Simulation summary

| compound | method | remark | shortest bond from adsorbate Cl to surface Sc [Å] | shortest bond from adsorbate Si to surface Sc [Å] | shortest bond from adsorbate Br to surface Sc [Å] | longest Cl-Si bond length within the adsorbate [Å] | Si-Br bond length within the adsorbate [Å] |
|---|---|---|---|---|---|---|---|
| SiBrCl2 adsorbed on Sc/Si-terminated ScSi(010) (axes c < a < b) | rev-vdW-DF2 | the program warned about an electronic state; some starts fell apart, so it may be short-lived | 2.59 | 2.71 | 2.85 | 2.28 | 2.66 |